Calculated properties

formula	space group	theory	theoretical band gap [eV]
Ga₂SiTe	I-42d, tetragonal	evGW0	1.7
C6H10S	C2/c	r2SCAN+D4	3.8